rev-vdW-DF2 run on PF3(ads) on NiAl(100) with Al termination finished: minimum bond length from adsorbed-species phosphorus to surface aluminum = 2.62 Å, minimum bond length from adsorbed-species fluorine to surface aluminum = 1.80 Å, longest F–P bond in the adsorbed species = 2.04 Å
r2SCAN run on initially bare amorphous HfO2, then with 0.8 HCl per nm² added, recoil ejection of HfCl from the surface, kick along the outward normal to the group HfCl as a whole, which has 5 Hf-O bonds to the surface and whose Hf lies 2.21 Å below the highest atom, 1.19 nm² cell at 0 K (remark: a learned potential made the glass; on a coarse k-mesh that may miss the band edges) finished: calculated pre-recoil slab bandgap = 4.41 eV
TASK run on a P vacancy with added F near the interface of Al2O3 on In-terminated InP(001), 2.0 Å into the InP from interface 1, the upper cation-terminated (001) face of InP against Al2O3 (remark: one site in one model; shallow levels aren't counted; includes a wider rearrangement of the stack; its depth differs with its charge) finished: charge state with minimum formation energy at the InP VBM = 2 e, q(EF = E_CBM), InP = -2 e
r2SCAN+rVV10 run on EtOH adsorbed on Si(100)-(2×1), with one Br on each dimer atom, coverage 0.85 per nm², intact finished: adsorption-induced deformation energy of the surface = 0.00 eV, distortion energy of the adsorbate, E_dist,ads = 0.00 eV, interaction energy between the deformed adsorbate and the deformed surface = -0.31 eV, change in nonlocal dispersion energy on adsorption = -0.16 eV
HSE06-D3(BJ)//r2SCAN+rVV10 run on otherwise clean InAs(110), reaction SiH3* → SiH2* + H* (decomposition of an adsorbed fragment; the group's H moves to a surface In atom that is two bonds from its site, and its Si atom bonds to a surface As atom that is bonded to its site) at two bonded surface atoms (In-SiH3 and As-H), 1.57 nm² cell (remark: r2SCAN+rVV10 missed its lab check on barriers) finished: E_act = 1.59 eV, barrier for the reverse reaction = 0.70 eV
binary-encounter-Bethe (BEB) theory on G0W0 levels//ωB97X-D3(BJ) run on gaseous Cr(CO)4(N2), name: tetracarbonyl(dinitrogen)chromium (remark: not checked against measurements) finished: total ionisation cross section σ_ion for 8 eV electrons = 0.0621 Å², total ionisation cross section σ_ion for 10 eV electrons = 0.700 Å², total ionisation cross section σ_ion for 12 eV electrons = 1.31 Å², total ionisation cross section σ_ion for 15 eV electrons = 2.19 Å², total ionisation cross section σ_ion for 20 eV electrons = 5.42 Å², total ionisation cross section σ_ion for 30 eV electrons = 11.4 Å²
HSE06 ΔSCF on r2SCAN+rVV10 geometries run on OH-terminated anatase TiO2(001) (4.7 terminal OH nm⁻²), surface O atom (bonded to H and 2 Ti; 1.3 Å below the adsorbate-free surface's top heavy atom) beside intact adsorbed SiHCl3, coverage 0.78 per nm² (remark: its lab check passed, but had no case like this; the real surface's full reconstruction is left out) finished: BE(O 1s) relative to E_vac of the surface prior to adsorption (single-line experimental calibration) = 537.09 eV, XPS chemical shift of O 1s from the substrate component = 1.33 eV
r2SCAN run on amorphous In-Ga-Zn-O (In:Ga:Zn = 2:1:2), Ga atom (bonded to 5 O; 3.34 Å from the defect) at interstitial H (charge -1; as H on metal; nearest metals Zn at 1.6 Å, Ga at 1.8 Å, In at 2.8 Å, In at 3.1 Å and In at 3.3 Å) (remark: such values missed their lab check; a learned potential made the glass; usually not the lowest form at this charge) finished: ⁷¹Ga quadrupole coupling C_Q (eQV_zz/h) = -16.3 MHz, asymmetry parameter of the nuclear quadrupole interaction = 0.25
ωB97X-D3(BJ) run on gaseous Ti(OtBu)4⁻, doublet, anion of: tetrakis(tert-butoxo)titanium finished: zero-point energy EZP = 13.676 eV
LAK with a full core hole on r2SCAN geometries run on amorphous In-Ga-Zn-O (In:Ga:Zn = 5:1:6), mean spectrum of 8 random O atoms, defect-free, quenched sample 7, 1 eV broadening, energy scale calibrated to ZnO's measured peak (remark: such values missed their lab check; a learned potential made the glass) finished: photon energy at which the O K-edge absorption cross section first reaches 0.25 Mb = 531.57 eV, centre of gravity of the oxygen K-edge X-ray absorption spectrum over 528–548 eV = 538.32 eV, energy of the 1st of 2 peaks in the oxygen K-edge X-ray absorption spectrum = 533.7 eV, hν at the 2nd of 2 O K-edge absorption maxima = 537.9 eV
ωB97M-V/SMD//B3LYP-D4 run on aqueous cleavage of the Si-C bond of SiF3-CH2NH2 (a cluster model of a low-k film, as made or after a plasma) by HF, 3 further explicit waters, etchant at 1 mol/L, associative path (remark: this method missed its lab check) finished: ΔG‡ at 25 °C (maximum rise in G from the reactants or any prior on- or off-path minimum) = 117.9 kJ mol⁻¹, decadic logarithm of the Eyring–Polanyi rate per bond in s⁻¹ at 25 °C with etchant at 1 mol dm⁻³ = -7.9, base-10 logarithm of the second-order rate constant per bond in L/(mol·s) from the Eyring equation at 25 °C and infinite dilution = 4.6
RPBE//r2SCAN+rVV10 run on α-AlF3(11-20) surface, ligand transfer F* + Hacac → acac* + HF, which hands acac to a top Al atom (originally bonded to 5 F), 1.39 nm² cell (remark: not checked against measurements; the product has a lower form) finished: ΔE_rxn (separated reactants → separated products) = -0.03 eV, E_des of the gaseous product = 0.86 eV
PBEsol ΔSCF on r2SCAN+rVV10 geometries run on bare GaAs(110), O atom (bonded to 2 H, and to Ga of the surface) of intact adsorbed H2O, coverage 0.74 per nm² (remark: its lab check passed, but had no case like this) finished: BE(O 1s) relative to E_vac of the surface prior to adsorption (single-line experimental calibration) = 538.41 eV
LAK with a full core hole on r2SCAN geometries run on amorphous Ga2O3, O atom (neighbours Ga at 1.80 Å (which has 4 O), Ga at 1.83 Å (4 O), Ga at 1.92 Å (5 O)), defect-free, quenched sample 5, 1 eV broadening, energy scale calibrated to ZnO's measured peak (remark: not checked against measurements; a learned potential made the glass) finished: O K-edge XAS peak cross-section (1st of 4 peaks) = 1.09 Mb, X-ray absorption cross-section σ at the 2nd of 4 O K-edge peaks = 0.80 Mb, σ_abs at the 3rd of 4 O K-edge peaks = 0.89 Mb, O K-edge XAS peak cross-section (peak 4 of 4) = 0.45 Mb
r2SCAN ΔSCF on r2SCAN+rVV10 geometries run on GaN(0001) with OH (θ = 3/4) and H2O (θ = 1/4) coadsorbed on separate top-layer Ga atoms, Cl atom (in Cl5Si2; bonded to Si; one of 5 alike) of the adsorbed product of the step O-H* + Si2Cl6 → O-Si(SiCl3)Cl2* + HCl (SiCl3 = trichlorosilyl), coverage 0.95 per nm² (remark: not checked against measurements; the slab has an unscreened polarization field; the surface is metastable, as it has a lower form; the product may have lower forms) finished: EB(Cl 2p3/2) − EB(Cl 2p3/2, Cl bonded to Si in Si2Cl6 gas) = -1.75 eV, initial-state contribution to the Cl 2p3/2 core-level shift relative to Cl bonded to Si in gas-phase Si2Cl6 = -0.82 eV, final-state component ΔE_final of the Cl 2p3/2 shift from Cl bonded to Si in Si2Cl6 gas = -0.93 eV
PW6B95-D3(BJ)//ωB97X-D3(BJ) run on product complex of the gas-phase protolysis Sc(MeCp)3 + HI → Sc(MeCp)2I + MeCpH, singlet; MeCpH: 1-methylcyclopentadiene (remark: not checked against measurements) finished: ΔH_298 with respect to the isolated reactants = -142.7 kJ mol⁻¹